DFT results

compound & symmetry & method & result \\
\hline
Au5CuSn6 & P-3m1 & DFT-PBEsol & bulk modulus 91 GPa \\
Zn3SSe2 & #156 & DFT-PBE & lattice constant a 3.982 Å; lattice constant c 9.760 Å; density 4.785 g/cm³; mean distance to the nearest neighbour 2.415 Å; shortest distance between two atoms 2.355 Å \\